First-principles data

a mean-field microkinetic model on rev-vdW-DF2 (worse than guessing on published processes) gives thermal atomic layer deposition of Ir on Ir(211) from Ir(acac)(CO)<sub>2</sub> and Si<sub>2</sub>H<sub>6</sub>, with the metal precursor dosed first (doses: 10 Pa for 2 s then 100 Pa for 10 s, with 5 s purges, acac: acetylacetonate) (remark: this model missed its lab check; every site acts as a step edge in the model; the precursor already loosens a ligand as it lands; the model has no sink for the precursor's carbon, so any that stays limits growth; no growth of Ir, with solid SiC favoured; that may be false, as this functional puts deposition too far uphill) a net areal density of Ir atoms added per cycle at 100 °C of 0.00 atoms/nm², a net areal density of Ir atoms added per cycle at 200 °C of 0.00 atoms/nm², a net areal density of Ir atoms added per cycle at 300 °C of 0.00 atoms/nm² and a net areal density of Ir atoms added per cycle at 400 °C of 0.013 atoms/nm².